Calculated properties

Crystal; Case; Functional; Remark; ¹⁴N isotropic hyperfine coupling constant [MHz]; Nitrogen-14 anisotropic hyperfine parameter (A∥ − a)/2 [MHz]; C_Q(¹⁴N) [MHz]; Asymmetry parameter of the electric-field-gradient (EFG) tensor; Local spin population from Voronoi analysis [electrons]; N_s↑ − N_s↓ in the atom's PAW sphere [electrons]
beta-Si₃N₄; substitutional P on the Si site adjacent to a N vacancy defect, charge -3, spin 1/2, on the N site with 3 Si at a mean 1.74 Å, about Cs symmetry, nucleus: N with 2 Si at 1.62 to 1.63 Å, 2.51 Å from the atom with the most spin, mean of 2 alike; HSE06; its atoms moved far from the named sites; 9.02; 1.88; 1.01; 0.70; 0.037; 0.003